Within r2SCAN+rVV10, a short-circuited W(110)/wurtzite Al₀.₇₅Y₀.₂₅N(0001)/W(110) capacitor (8 cation planes thick, ordered alloy with zigzag chains of the rarer cation, bcc W strained to fit the film, single domain, at the interface that the polarization points away from) (remark: not checked against measurements; the electrode is strained by up to 5.4%; an interface reacted) is found to have an areal density of contacts from the film's Y to the electrode's W of 13.4 per nm², a shortest length of contacts from the film's Y to the electrode's W of 2.94 Å and a mean length of contacts from the film's Y to the electrode's W of 3.50 Å.